Computed values

Formula	Theory	Remark	Atomic adsorption energy with respect to the isolated atom (negative means binding) [eV]
single Ge adatom on uncoated TiC(100)	r²SCAN+rVV10	not checked against measurements	-3.446
one Ni adatom on the Ag(111) surface biaxially compressed by 3%	RPBE	the same calculation in r2SCAN+rVV10 missed its lab check on metal adatoms	-1.984